First-principles data

## CoCuAl (space group Pmmm)
MACE-MPA-0 (machine-learned potential) results
remark: without LO-TO splitting
highest zone-center phonon frequency: 351 cm-1